DFT results

Compound  Space group  Case  Method  Remark  Result  lab value
monoclinic potassium thallium indium iodide K₃Tl₂InI₆  Cm, #8  -  DFT-PBEsol  -  one-third of the trace of the high-frequency dielectric tensor 4.241; n_avg (long-wavelength limit, mean over directions) 2.059  -
Mg2GeSiN4  I-4  -  PBEsol+U  -  one-third of the trace of the high-frequency dielectric tensor 4.752; n_avg (long-wavelength limit, mean over directions) 2.180; Δn (ne − no) 0.084  -
cubic beryllium cadmium sulfide BeCd₃S₄  P4̄3m, #215  -  PBEsol+D3(BJ)  -  one-third of the trace of the high-frequency dielectric tensor 6.135; n_avg (long-wavelength limit, mean over directions) 2.477; Δn (ne − no) 0.000  -
cubic cesium titanium chloride Cs₂TiCl₆  Fm3̄m, #225  -  DFT-r2SCAN  -  one-third of the trace of the high-frequency dielectric tensor 3.006; n_avg (long-wavelength limit, mean over directions) 1.734; Δn (ne − no) 0.000  -
BaCaOsO6  P3  -  DFT-PBEsol  doubtful: two programs disagree under PBEsol  one-third of the trace of the high-frequency dielectric tensor 7.224; n_avg (long-wavelength limit, mean over directions) 2.688  -
hexagonal barium nickel oxide BaNiO₃  P6₃mc, #186  [112̄0] axis strained by +3%, remaining dimensions unchanged  DFT-PBEsol  doubtful  one-third of the trace of the high-frequency dielectric tensor 6.205; n_avg (long-wavelength limit, mean over directions) 2.491  -
trigonal SrSnSeO₆  P312, #149  -  DFT (LDA)  -  one-third of the trace of the high-frequency dielectric tensor 3.537; n_avg (long-wavelength limit, mean over directions) 1.881; Δn (ne − no) -0.174  -
triclinic GaPSSe₃  P1, #1  -  r2SCAN+D3(BJ)-ATM  -  one-third of the trace of the high-frequency dielectric tensor 6.064; n_avg (long-wavelength limit, mean over directions) 2.463  -
ScTlGeBr6  P312  on the lattice of ScTlGeCl6  DFT-r2SCAN  -  one-third of the trace of the high-frequency dielectric tensor 4.862; n_avg (long-wavelength limit, mean over directions) 2.205  -
hexagonal La₂S₂HF  P6̄m2, #187  -  DFT-PBEsol  -  one-third of the trace of the high-frequency dielectric tensor 6.755; n_avg (long-wavelength limit, mean over directions) 2.599; Δn (ne − no) -0.022  -
orthorhombic ordered In₀.₈Ga₀.₂P  Imm2, #44  -  DFT-PBEsol  doubtful  one-third of the trace of the high-frequency dielectric tensor 11.40; average κL at 300 K 32.27 W/m·K; average lattice thermal conductivity of the isotopically pure crystal at 300 K 32.67 W/m·K; n_avg (long-wavelength limit, mean over directions) 3.377  -
orthorhombic NH₄At  Imm2, #44  (001) biaxial strain, ε = -2%  DFT-PBEsol  -  one-third of the trace of the high-frequency dielectric tensor 3.318; n_avg (long-wavelength limit, mean over directions) 1.822  -
tetragonal ordered MgTe₀.₅Se₀.₅  P4/mmm, #123  -  DFT (LDA)  doubtful  one-third of the trace of the high-frequency dielectric tensor 7.971; n_avg (long-wavelength limit, mean over directions) 2.823  -
orthorhombic Rb₂NbSeBr₃Cl₂  Fmm2, #42  -  DFT-r2SCAN  -  one-third of the trace of the high-frequency dielectric tensor 3.625; n_avg (long-wavelength limit, mean over directions) 1.904  -
tetragonal HfGeO₄  I4₁/amd, #141  -  DFT (LDA)  -  one-third of the trace of the high-frequency dielectric tensor 4.295; n_avg (long-wavelength limit, mean over directions) 2.072; Δn (ne − no) 0.110  -
cubic KAgNaIrH₆  F4̄3m, #216  -  DFT-PBEsol  -  one-third of the trace of the high-frequency dielectric tensor 4.854; n_avg (long-wavelength limit, mean over directions) 2.203; Δn (ne − no) 0.000  -
tetragonal Rb₄TeHI  I4mm, #107  -  DFT-PBEsol  -  one-third of the trace of the high-frequency dielectric tensor 3.492; n_avg (long-wavelength limit, mean over directions) 1.869; Δn (ne − no) -0.010  -
monoclinic cesium iodide CsI₂  C2/m, #12  +2% equibiaxial strain in (100), other strain components zero  r2SCAN+D3(BJ)  -  one-third of the trace of the high-frequency dielectric tensor 3.849; n_avg (long-wavelength limit, mean over directions) 1.962  -
tetragonal RbCa₄P₂As  P4/mmm, #123  -  DFT-PBEsol  doubtful  one-third of the trace of the high-frequency dielectric tensor 6.065; n_avg (long-wavelength limit, mean over directions) 2.463  -
tetragonal potassium barium bismuth antimonide K₂Ba₂BiSb  P4̄m2, #115  (100) biaxial strain, ε = -1.5%  DFT-PBEsol  doubtful  one-third of the trace of the high-frequency dielectric tensor 6.558; n_avg (long-wavelength limit, mean over directions) 2.561  -
tetragonal radium strontium oxide Ra₄SrO₅  I4/m, #87  in the Ba₄SrO₅ lattice  SOGGA  -  one-third of the trace of the high-frequency dielectric tensor 4.534; n_avg (long-wavelength limit, mean over directions) 2.129; Δn (ne − no) 0.026  -
RaSrMgMoO6  F-43m  -  LDA+U  -  one-third of the trace of the high-frequency dielectric tensor 4.756; n_avg (long-wavelength limit, mean over directions) 2.181; Δn (ne − no) 0.000  -
tetragonal CsRbN₃I  P42₁2, #90  -  DFT-PBEsol  -  one-third of the trace of the high-frequency dielectric tensor 3.026; n_avg (long-wavelength limit, mean over directions) 1.740; Δn (ne − no) -0.129  -
K2TlInCl8  I-4  -  DFT-PBEsol  -  one-third of the trace of the high-frequency dielectric tensor 2.957; n_avg (long-wavelength limit, mean over directions) 1.720; Δn (ne − no) -0.009  -
monoclinic MgCdSeTe  Cc, #9  -  DFT-PBEsol  -  one-third of the trace of the high-frequency dielectric tensor 6.512; n_avg (long-wavelength limit, mean over directions) 2.552  -
rhombohedral cadmium zinc sulfide Cd₆ZnS₇  R3m, #160  -  DFT-PBEsol  doubtful  one-third of the trace of the high-frequency dielectric tensor 6.407; average κL at 300 K 8.111 W/m·K; phonon thermal conductivity κph in the plane normal to c at 300 K 8.127 W/m·K; lattice contribution to the c-axis thermal conductivity at 300 K 8.080 W/m·K; average lattice thermal conductivity of the isotopically pure crystal at 300 K 8.410 W/m·K; n_avg (long-wavelength limit, mean over directions) 2.531  -
monoclinic Mg₂Ag₄Si₂SeS₇  Pm, #6  -  DFT-r2SCAN  -  one-third of the trace of the high-frequency dielectric tensor 5.343; n_avg (long-wavelength limit, mean over directions) 2.312  -
wurtzite InP  -  (112̄0) biaxial strain, ε = -1.6%  DFT-PBEsol  doubtful  one-third of the trace of the high-frequency dielectric tensor 11.11; n_avg (long-wavelength limit, mean over directions) 3.333  unstrained InP (F-43m): electronic permittivity 9.52 (single crystal, optical value extrapolated to zero energy); unstrained InP (phase not stated): refractive index 3.1 (photonic waveguide material)
trigonal MgTlO₆I  P312, #149  -  DFT-PBEsol  doubtful  one-third of the trace of the high-frequency dielectric tensor 5.864; n_avg (long-wavelength limit, mean over directions) 2.421  -
wurtzite BP  -  -  r2SCAN+D3(BJ)  -  one-third of the trace of the high-frequency dielectric tensor 8.674  BP (zinc-blende, F-43m): electronic permittivity 8.2
Mg5HgO6  C2/m  -  DFT-PBEsol  -  one-third of the trace of the high-frequency dielectric tensor 4.142; n_avg (long-wavelength limit, mean over directions) 2.035  -
Fr2RbK3H6  Cm  -  DFT-PBEsol  -  one-third of the trace of the high-frequency dielectric tensor 3.258; n_avg (long-wavelength limit, mean over directions) 1.805  -